DFT-r2SCAN predicts that Al3 Cu1 Pd4 (P4/mmm) (remark: doubtful) has an electronic density of states near the Fermi level (within about 0.2 eV) of 0.292 states/eV per atom.
DFT-PBEsol predicts that Mo3 Ru4 W1(112̄0) surface (P6̄m2) (film 6.9 angstroms in thickness) (remark: doubtful) has an electronic density of states near the Fermi level (within about 0.2 eV) of 1.153 states/eV per atom.